## diamond cubic Si, substitutional N impurity paired with a substitutional Sn impurity, charge 0, spin 1/2, about C3v symmetry, nucleus: Si with 3 Si at 2.33 to 2.34 Å and 1 Sn at 2.54 Å, 2.54 Å from the atom with the most spin, mean of 3 alike
HSE06 results
Voronoi atomic spin population ρ: 0.042 electrons
PAW-sphere p spin population of the atom: 0.007 electrons
d-projected spin magnetization within the atom's PAW sphere: 0.003 electrons